DFT results

Within r2SCAN+rVV10, the reaction O-[C8H11O2Si]* + HfCp(NMe2)3 → O-Hf(C5H5)(NMe2)2* + [C8H11O2Si]NMe2 (HfCp(NMe2)3 = (cyclopentadienyl)tris(dimethylamido)hafnium) at a full inhibitor layer of trimethoxy(phenyl)silane (bound by SiPh(OMe)3 + H* → SiC8H11O2* + CH4O; 2.1 per nm²) on non-crystalline SiO2 with 4.1 surface OH groups per square nanometer (supercell area of 1.45 nm²) (remark: one patch of a glass that a learned potential made; the slab has a lower form) is found to have a transition-state Si–N distance (reacting atoms) of 2.40 Å, a transition-state Hf–O distance (reacting atoms) of 4.14 Å, a transition-state Si–O distance (reacting atoms) of 1.70 Å and a transition-state Hf–N distance (reacting atoms) of 2.21 Å.
The reaction O-[C5H13O2Si]* + Hf(NMe2)4 → O-Hf(NMe2)3* + [C5H13O2Si]NMe2* (Hf(NMe2)4 = tetrakis(dimethylamido)hafnium) at a full inhibitor layer of trimethoxy(propyl)silane (bound by Si(nPr)(OMe)3 + H* → SiC5H13O2* + CH4O; 2.0 per nm²), less one molecule per cell, on non-crystalline TiO2 with 4.1 surface OH groups per square nanometer (supercell area of 1.46 nm²) was studied in r2SCAN+rVV10 (remark: an unconfirmed saddle; one patch of a glass that a learned potential made), where its transition-state Si–N distance (reacting atoms) equals 1.83 Å, its transition-state Hf–O distance (reacting atoms) equals 2.24 Å, its transition-state Si–O distance (reacting atoms) equals 2.35 Å and its transition-state Hf–N distance (reacting atoms) equals 2.37 Å.
The reaction O-[C3H9Si]* + Hf(NMe2)4 → O-Hf(NMe2)3* + [C3H9Si]NMe2 (Hf(NMe2)4 = tetrakis(dimethylamido)hafnium) at a full inhibitor layer of (dimethylamino)trimethylsilane (bound by SiMe3(NMe2) + H* → SiC3H9* + C2H7N; 2.7 per nm²) on a-WO3 with 4.1 OH/nm² (W native oxide model) (supercell area of 1.46 nm²) was studied in r2SCAN+rVV10 (remark: a surface atom is drawn up, over an unknown barrier; an unconfirmed saddle; one patch of a glass that a learned potential made), where its transition-state Si–N distance (reacting atoms) equals 1.97 Å, its transition-state Hf–O distance (reacting atoms) equals 2.31 Å, its transition-state Si–O distance (reacting atoms) equals 1.96 Å and its transition-state Hf–N distance (reacting atoms) equals 2.28 Å.
The reaction O-[C4H12NSi]* + Hf(NMe2)4 → O-Hf(NMe2)3* + [C4H12NSi]NMe2* (Hf(NMe2)4 = tetrakis(dimethylamido)hafnium) at a full inhibitor layer of bis(dimethylamino)dimethylsilane (bound by SiMe2(NMe2)2 + H* → SiC4H12N* + C2H7N; 2.3 per nm²), less one molecule per cell, on hydroxylated m-ZrO2(-111) slab carrying 4.5 bridging OH per nm² (supercell area of 1.33 nm²) was studied in r2SCAN+rVV10 (remark: an unconfirmed saddle), where its transition-state Si–N distance (reacting atoms) equals 1.89 Å, its transition-state Hf–O distance (reacting atoms) equals 2.13 Å, its transition-state Si–O distance (reacting atoms) equals 2.29 Å and its transition-state Hf–N distance (reacting atoms) equals 2.37 Å.